Computed values

DFT-r2SCAN gives tetragonal Hf₂Pd₉Ga (P4/mmm) a plasma frequency of 2.96 eV, a rms Fermi velocity of 5.18 ×10⁵ m/s, a resistivity times mean free path of 31.2 ×10⁻¹⁶ Ω m², a lowest plasma frequency of 2.64 eV, a highest plasma frequency of 3.11 eV and a resistivity times mean free path along best axis of 28.3 ×10⁻¹⁶ Ω m².
DFT-r2SCAN gives Sc2HfNi (Cmcm) an electrons per atom (filled shells, Sc 3d) of 1.8, a band centre from the Fermi level (filled shells, Sc 3d) of -1.44 eV, an electrons per atom (filled shells, Hf 5d) of 3.2, a band centre from the Fermi level (filled shells, Hf 5d) of -1.53 eV, an electrons per atom (filled shells, Ni 3d) of 8.8 and a band centre from the Fermi level (filled shells, Ni 3d) of -2.43 eV.
DFT-r2SCAN gives Rb3Sr(BO3)2 (P-3m1) a colour CIELAB (L*) of 23, a colour CIELAB (a*) of -2, a colour CIELAB (b*) of -6 and a colour CIELAB (C*) of 6.
r²SCAN+rVV10 predicts that Y6MgSe8 (Fm-3m) has a mean Bader basin volume (Y) of 15.7 Å³, a mean Bader basin volume (Mg) of 6.2 Å³ and a mean Bader basin volume (Se) of 33.8 Å³.
DFT-r2SCAN gives orthorhombic Sb₂O₃ (Pccn) an electron density of states mass of 0.86 m_e, an effective density of conduction states at 300 K of 2e+19 per cm³, a distance to the next conduction band of 0.00 eV, a hole mass of 1.3 m_e, a hole density of states mass of 1.2 m_e and an effective density of valence states at 300 K of 3.2e+19 per cm³.
DFT-r2SCAN predicts that Ca5V3O12Cl (P63/m) has an elastic constant (C11) of 108 GPa, an elastic constant (C12) of 40.6 GPa, an elastic constant (C13) of 56.8 GPa, an elastic constant (C33) of 155 GPa and an elastic constant (C44) of 34.1 GPa.
r²SCAN+rVV10 shifted to the HSE06 gap gives triclinic C₁₃H₂₃N₃O₃ (P1) an onset of direct absorption at 1 per μm of 6.20 eV, a calculated onset above band gap of 0.09 eV, an onset of direct absorption at 10 per μm of 6.23 eV, a direct absorption at 589 nm of 0.00 per μm and an efficiency of an ideal solar cell 0.5 μm thick by direct absorption of 0.0 %.
DFT-r2SCAN gives tetragonal Ca₂Pt₄Sn₃Bi (P4̄m2) a plasma frequency of 4.62 eV, a rms Fermi velocity of 6.74 ×10⁵ m/s, a resistivity times mean free path of 16.1 ×10⁻¹⁶ Ω m², a lowest plasma frequency of 2.80 eV, a highest plasma frequency of 5.30 eV and a resistivity times mean free path along best axis of 12.0 ×10⁻¹⁶ Ω m².
DFT-r2SCAN gives cubic MgNiRuIn (F4̄3m) a states at the Fermi level of 0.44 per eV per atom.
r²SCAN+rVV10 gives monoclinic CsSbSiS₄ (P2₁/m) a mean Bader charge (Cs) of 0.84 e, a mean Bader charge (Sb) of 1.33 e, a mean Bader charge (Si) of 2.69 e and a mean Bader charge (S) of -1.22 e.
DFT-r2SCAN gives rhombohedral CaSc₂MgAu₄ (R3̄m) a unscreened plasma energy of free electrons of 4.31 eV, a least unscreened plasma energy over polarisations of 4.25 eV, a lowest plasmon of 11.58 eV, a plasmonic quality −ε1/ε2 at 633 nm of 0.47, a sunlight absorbed by an opaque piece of 34 % and a daylight through a 10 nm film of 40 %.
DFT-r2SCAN gives orthorhombic La₂PdAu (Pmc2₁) a width of hyperbolic range of 0.00 eV and a mean interband ε2 from 800 to 2500 nm of 38.